compound  case  theory  remark  result
protonolysis reaction W(OH)Br₄(g) + H₂O(g) → W(OH)₂Br₃(g) + HBr(g)  -  PW6B95-D3(BJ)//ωB97X-D3(BJ)  the same calculation in ωB97M-V missed its lab check on activation energies; strong spin-orbit coupling is left out  activation enthalpy at 298 K (from separated reactants, doublet path) 7.8 kJ/mol
protonolysis reaction Mo(CH₂CHCH₂)₄(g) + N₂H₄(g) → Mo(CH₂CHCH₂)₃(NH₂NH)(g) + CH₃CHCH₂(g)  -  r²SCAN-D4//ωB97X-D3(BJ)  the same calculation in ωB97M-V missed its lab check on activation energies  activation enthalpy at 298 K (from separated reactants, singlet path) 60.5 kJ/mol
vapor-phase conversion of HfF₄ and SiH(CH₃)₃ into HfHF₃ and SiF(CH₃)₃ by exchange of ligands  -  PW6B95-D3(BJ)//ωB97X-D3(BJ)  not checked against measurements  activation enthalpy at 298 K (from separated reactants, singlet path) 69.2 kJ/mol
gas-phase oxidative addition Rh(C₂H₄)₂(acac) + HF → RhH(C₂H₄)₂(acac)F  acac: acetylacetonate  ωB97M-V//ωB97X-D3(BJ)  this method missed its lab check on activation energies  activation enthalpy at 298 K (from separated reactants, singlet path) 154.7 kJ/mol
gas-phase protolysis Ni(Me-amd)2 + N2H4 → Ni(Me-amd)(NH2NH) + HMe-amd  HMe-amd: N,N'-dimethylacetamidine, Me-amd: N,N'-dimethylacetamidinate  r²SCAN-D4//ωB97X-D3(BJ)  the same calculation in ωB97M-V missed its lab check on activation energies; the saddle lies below the separated products  activation enthalpy at 298 K (from separated reactants, singlet path) -53.1 kJ/mol
protonolysis reaction MoO₂Br₂(g) + CH₃SH(g) → MoO₂(CH₃S)Br(g) + HBr(g)  -  PBE0-D3(BJ)//ωB97X-D3(BJ)  the same calculation in ωB97M-V missed its lab check on activation energies  activation enthalpy at 298 K (from separated reactants, singlet path) 43.9 kJ/mol
gas-phase ligand exchange GeH4 + Al(N(CH3)2)3 → GeH3N(CH3)2 + AlH(N(CH3)2)2  -  PBE0-D3(BJ)//ωB97X-D3(BJ)  not checked against measurements; the saddle lies below the separated products  activation enthalpy at 298 K (from separated reactants, singlet path) 40.5 kJ/mol
protonolysis reaction MoOCl₄(g) + PH₃(g) → MoO(PH₂)Cl₃(g) + HCl(g)  -  PW6B95-D3(BJ)//ωB97X-D3(BJ)  the same calculation in ωB97M-V missed its lab check on activation energies  activation enthalpy at 298 K (from separated reactants, singlet path) 53.9 kJ/mol
gas-phase protolysis TiCp(OH)Cl2 + H2O → TiCp(OH)2Cl + HCl  -  CCSD(T)//ωB97X-D3(BJ)  the same calculation in ωB97M-V missed its lab check on activation energies; the saddle lies below the separated products; its basis overbinds saddles with such heavy atoms, so the barrier is probably too low  activation enthalpy at 298 K (from separated reactants, singlet path) 31.3 kJ/mol
the gas-phase abstraction Zn(C2H5)2 + O → Zn(C2H4)(C2H5) + OH  -  ωB97M-V//ωB97X-D3(BJ)  this method missed its lab check on activation energies; the saddle lies below the separated products  activation enthalpy at 298 K (from separated reactants, triplet path) -92.2 kJ/mol
protonolysis reaction AlH(CH₃)₂(g) + CH₃SH(g) → AlH(CH₃S)(CH₃)(g) + CH₄(g)  -  r²SCAN-D4//ωB97X-D3(BJ)  the same calculation in ωB97M-V missed its lab check on activation energies  activation enthalpy at 298 K (from separated reactants, singlet path) -12.5 kJ/mol
protonolysis reaction TiCl₃I(g) + HI(g) → TiCl₂I₂(g) + HCl(g)  -  ωB97M-V//ωB97X-D3(BJ)  this method missed its lab check on activation energies  activation enthalpy at 298 K (from separated reactants, singlet path) 72.3 kJ/mol